compound & symmetry & system & method & volume [A^3/atom] \\
\hline
Ag$_{6}$GeCrS$_{8}$ & Pm & (010)-plane biaxial strain: -1% & DFT-PBEsol & 21.0 \\
Sn$_{3}$Ge$_{4}$SeTe$_{6}$ & Cm & (001)-plane biaxial strain: -3% & DFT-PBEsol & 27.0 \\